- H grain boundary diffusion along the Σ9 (114)[1-10] symmetric tilt boundary in fcc Rh: r²SCAN (remark: this method missed its lab check) substitutional H energy relative to the most stable H site there 1.14 eV, ΔE(H_i) relative to the most stable H state there 0.00 eV
- H GB diffusion in fcc Ir (along the Σ3(111)[1-10] STGB): r²SCAN (remark: this method missed its lab check) substitutional H energy relative to the most stable H site there 0.45 eV, ΔE(H_i) relative to the most stable H state there 0.00 eV